Crystal & Space group & Case & Functional & Remark & Result \\
\hline
amorphous gallium-zinc oxide (1:5 Ga:Zn) & - & Zn atom (bonded to 4 O; 3.76 Å from the defect) at an O vacancy (charge +2; the missing O was bonded to 4 Zn; nearest metals Zn at 1.9 Å, Zn at 2.4 Å, Zn at 2.7 Å, Zn at 2.8 Å and Ga at 3.1 Å) & r²SCAN & not checked against measurements; a learned potential made the glass; includes a lasting rearrangement of the glass; without the cell's charged background, about 0.2 eV higher per unit of positive charge; with the core hole its sign may differ & initial-state chemical shift of the Zn 1s binding energy from its mean in the defect-free film -0.20 eV; change in the atom's initial-state Zn 1s binding energy on introducing the defect 0.04 eV \\
gas-phase dissociative ionization e⁻ + GaMe(iBu) → GaMe + iBu⁺ (rearranged) + 2 e⁻ & - & - & PBE0-D3(BJ)//ωB97X-D3(BJ) & not checked against measurements & 0 K thermochemical threshold energy 7.75 eV \\
the reaction SiH4* → SiH3* + H* on Ni/Si-terminated NiSi(111) precovered with 1.3 (Cp) per nm² & - & 1.54 nm² cell & harmonic transition-state theory on r2SCAN+rVV10//rev-vdW-DF2 & the same calculation in rev-vdW-DF2 missed its lab check on clean surfaces' barriers; an adsorbed state may be short-lived; the barrier may be too low, as DFT didn't follow the whole path & 200 °C forward rate constant, log10(k/s⁻¹) 11.9; 300 °C forward rate constant, log10(k/s⁻¹) 11.6; 400 °C forward rate constant, log10(k/s⁻¹) 11.5 \\
an isolated pair of neutral He and S atoms & - & lowest electronic state found, relative to the separate atoms & scalar-relativistic PBE0 & not checked against measurements & pair potential V(r) at r = 0.6 Å 63.75 eV; pair potential V(r) at r = 0.7 Å 35.70 eV; pair potential V(r) at r = 0.8 Å 20.22 eV; pair potential V(r) at r = 0.9 Å 11.67 eV; pair potential V(r) at r = 1 Å 6.972 eV; pair potential V(r) at r = 1.1 Å 4.419 eV \\
one Sb adatom on free-standing monolayer 1H-MoS$_2$ with one Mo replaced by Re & - & at the relaxed adatom position & r2SCAN+rVV10 & - & atoms-in-molecules (AIM) charge on Sb 0.25 e; Hirshfeld magnetic moment of Sb 0.00 μ_B; total spin moment of the cell 0 μ_B; closest Sb–S distance 2.30 Å \\
gaseous AlHF2 & - & - & PBE0-D3(BJ) & - & molecular dipole moment 1.41 D; E$_{HOMO}$ -10.16 eV; calculated frontier orbital energy gap 9.16 eV; zero-point energy 30.7 kJ/mol; standard-state entropy at 298 K 265 J/(mol K) \\
gas-phase reaction Rh(allyl)(cod) → Rh(allyl) + cod & - & cod: 1,5-cyclooctadiene & PBE0-D3(BJ) & - & shortest Rh-C bond length to the leaving ligand in the reactant 2.136 Å; longest Rh-C bond length to the leaving ligand in the reactant 2.157 Å; total Mayer-Wiberg bond order to the leaving ligand 1.74; q$_{Bader}$(LG), reactant (LG = leaving group) -0.14 e; vertical bond dissociation energy, electronic energy only 402 kJ/mol \\
Bi substitutional at the Ga site of freestanding single-layer GaSe & - & - & HSE & such values missed their lab check & ε(-/2-) − E$_v$ 3.13 eV; E$_c$ − ε(-/2-) -0.28 eV; CTL (-1/-2) w.r.t. vacuum -3.18 eV \\
2D NbOBr$_2$ (monolayer, NbOI$_2$ prototype) & - & at +2% biaxial strain, uniform polarization reversal at fixed lattice, s is the path length over all atoms & r2SCAN+rVV10 & not checked against measurements & polar displacement of the metals along the metal-oxygen chain axis at s = 0.06 Å 0.17 Å; polar displacement of the metals along the metal-oxygen chain axis at s = 0.12 Å 0.14 Å; polar displacement of the metals along the metal-oxygen chain axis at s = 0.2 Å 0.09 Å; polar displacement of the metals along the metal-oxygen chain axis at s = 0.29 Å 0.02 Å; polar displacement of the metals along the metal-oxygen chain axis at s = 0.38 Å 0.00 Å \\
monoclinic HfO$_2$ & - & C interstitial & r²SCAN & - & C–O nearest-neighbour bond length for charge +4 1.28 Å \\
reaction CH2CHC* → CH2* + CHC* on Co/Si-terminated CoSi(100) precovered with 9.4 SiCl per nm² & - & lateral cell area: 1.17 nm² & r2SCAN+rVV10//rev-vdW-DF2 & not checked against measurements; the layer rearranges into a higher form than its reference, and a lower one may exist; the slab's lower magnetic state isn't used & reaction energy for separately adsorbed reactants and products 0.26 eV \\
Ru (0001), bare & - & inhibitor layer of butyltrihydroxysilane (bound by Si(nBu)(OH)3 → SiC4H11O3* + ½ H2), A = 1.57 nm², θ = 0.6 molecules nm⁻² & r2SCAN+rVV10 & - & fraction of surface area covered by the molecules' vdW spheres 0.27; largest opening diameter 8.8 Å; mean top-atom height of the adsorbed molecules above the surface 4.6 Å \\
amorphous MoO$_3$ surface bearing 4.1 OH groups per square nanometer, a model of the native oxide on Mo metal & - & reaction O-H* + Ru(EtCp)(NC4H4) → O-Ru(NC4H4)* + EtCpH (Ru(EtCp)(NC4H4) = (ethylcyclopentadienyl)(pyrrolyl)ruthenium), slab cell with a surface area of 1.46 nm² & HSE06-D3(BJ)//r2SCAN+rVV10 & not checked against measurements; one patch of a glass that a learned potential made & E(adsorbed products) − E(separated reactants) -0.10 eV; energy of the separated products relative to the separated reactants 1.02 eV; energy required to desorb the gaseous product 1.12 eV \\
the reaction C2H6* → C2H5* + H* on Al/Sc-terminated Al3Sc(111) & - & - & optB88-vdW//rev-vdW-DF2 & the same calculation in rev-vdW-DF2 missed its lab check & barrier height from the adsorbed reactant to the transition state 1.38 eV; transition-state energy relative to the gas-phase reactant 1.05 eV \\
the aqueous cleavage of the Si-N bond of Si(NH2)3-NHSiH3 (a cluster model of silicon nitride) by H2O2 (keeping its O-O bond) & - & 3 further explicit waters, etchant at 1 mol/L, an alternative to the lowest path found, associative path & ωB97M-V/C-PCM//B3LYP-D4 & this method missed its lab check; ωB97M-V's Si-N barriers are far below those from measured etch rates & largest free energy barrier at 25 °C measured from the reactants or any preceding minimum 62.3 kJ/mol \\
MeSO3H adsorbed on W(110), with half a layer of O in threefold hollows (2×1) & - & non-dissociative adsorption, θ = 0.88 nm⁻² & r2SCAN+rVV10 & not checked against measurements; at best metastable, as a reacted form is lower in r2SCAN+rVV10 & adsorbate binding energy E$_b$ (more negative = stronger binding) -1.16 eV \\
B substituting for Si at the Σ5 (310)[001] symmetric tilt grain boundary in fluorite CoSi2 & - & one solute atom per 0.89 nm² & GGA-PBEsol & not checked against measurements; the fracture surfaces are metastable & Rice-Wang change in work of separation per solute atom, solute left in its as-cleaved position (negative if embrittling) 0.97 eV \\
two-atom system of uncharged C and Lu in free space & - & lowest electronic state located, positive if the negative end points away from Lu & scalar-relativistic r2SCAN & - & permanent dipole moment (PDM) at R = 0.5 Å 0.22 D; permanent dipole moment (PDM) at R = 0.6 Å 0.79 D; permanent dipole moment (PDM) at R = 0.7 Å -1.08 D; permanent dipole moment (PDM) at R = 0.8 Å -0.48 D; permanent dipole moment (PDM) at R = 0.9 Å 0.23 D; permanent dipole moment (PDM) at R = 1 Å 1.08 D \\
Zn-substituted wurtzite Al$_{0.67}$Sc$_{0.33}$N, 6.25% on cation sites, with 2.08% of N sites vacant to compensate & - & relaxed lattice parameters and positions (zero stress), one Al$_{29}$Sc$_{16}$Zn$_3$N$_{47}$ SQS, no configurational averaging & DFT-LDA & the same calculation in r2SCAN+rVV10 missed its lab check & k$_t$^2 26.2 % \\
unsupported 6-cation-layer (001) slab cleaved from ferroelectric o-ZrO$_2$ (Pca21) & - & polar c axis, 27 Å² surface cell with 2 H$_2$O adsorbed per face and 1 H⁺ moved from the P+ face to the P− face & r2SCAN+rVV10 & not checked against measurements & expansion (+) or contraction (−) of the 1–2 cation layer spacing relative to bulk (numbering starts at the face the polarization points toward) -0.3 %; expansion (+) or contraction (−) of the 2–3 cation layer spacing relative to bulk (numbering starts at the face the polarization points toward) -0.6 %; expansion (+) or contraction (−) of the 3–4 cation layer spacing relative to bulk (numbering starts at the face the polarization points toward) -0.3 %; expansion (+) or contraction (−) of the 4–5 cation layer spacing relative to bulk (numbering starts at the face the polarization points toward) 0.1 %; expansion (+) or contraction (−) of the 5–6 cation layer spacing relative to bulk (numbering starts at the face the polarization points toward) -0.6 % \\
H$_2$S on clean Pd(111) & - & non-dissociative adsorption, θ = 0.95 nm⁻² & vdW-DF2 & - & shortest adsorbate–surface S–Pd distance 2.45 Å \\
ligand substitution in water (C$_4$H$_4$O$_5$²⁻ + [Fe(H$_2$O)$_6$]³⁺ ⇌ [Fe(C$_4$H$_4$O$_5$)(H$_2$O)$_4$]⁺ + 2 H$_2$O) & - & ligand, in any protonation state: L-malate & PBE0-D3(BJ)/SMD//B3LYP-D4 with 12 explicit outer waters & the same calculation in ωB97M-V/SMD missed its lab check; the method's mean absolute error on like measurements is 2.2 log units & log10 of the complex formation constant at 25 °C 12.8 \\
beta-Ga$_2$O$_3$ & #12 & O–H defect pair (O$_{\mathrm{i}}$–H$_{\mathrm{i}}$), charge state +1, at the O site coordinated by 3 Ga at 1.84–1.94 Å & r²SCAN & - & Bader charge of one Ga atom 3.4 Å from the defect center 2.00 e; Bader charge of one Ga atom 3.5 Å from the defect center 2.01 e; Bader charge of one O atom 3.5 Å from the defect center -1.30 e \\
amorphous SiO2 with 4.1 OH per nm² & - & MoOCl4 adsorbed on a full inhibitor layer of (dimethylamino)trimethylsilane (bound by SiMe3(NMe2) + H* → SiC3H9* + C2H7N; 2.8 per nm²), 1.45 nm² cell & rev-vdW-DF2//r2SCAN+rVV10 & not checked against measurements; one patch of a glass that a learned potential made; the slab has a lower form & adsorption energy of the intact molecule, negative when bound -0.45 eV \\